r2SCAN meta-GGA predicts that TaGe (Pnma) has a logarithmic mean energy of the phonons that couple of 7.0 meV, a London penetration depth without defects in r2SCAN of 78 nm, a coherence length without defects in r2SCAN of 17 nm, a spread of the superconducting gap over the Fermi surface in r2SCAN of 35 % and a product of λ and the phonons' mean square energy in r2SCAN of 192 meV².
r2SCAN meta-GGA predicts that LiCa3Ni (Pnma) (spin-orbit: if heavy) has a logarithmic mean energy of the phonons that couple of 11.9 meV and a product of λ and the phonons' mean square energy in r2SCAN, with any correction for spin-orbit coupling of 52 meV².